Calculated properties

With PBEsol, we obtain for ordered AlP₀.₅As₀.₅ in R3m (-1.2% biaxial strain in the (0001) plane) a calculated band gap of 1.1 eV.